## aqueous species Rh(C2H8N2)(H2O)4³⁺, octahedral, singlet, ligand bound by 2 amine N; ligand, in any protonation state: ethylenediamine
B3LYP-D4/C-PCM with no outer waters results
bond length from Rh to the ligand's amine N: 2.031 Å
shortest bond length from Rh to water: 2.054 Å
longest bond length from Rh to water: 2.107 Å